Simulation summary

We ran rev-vdW-DF2 on NF2 on clean Cu(111) (coverage 1.14 per nm², intact) and found that its minimum N-Cu distance between adsorbate N and surface Cu is 1.97 Å.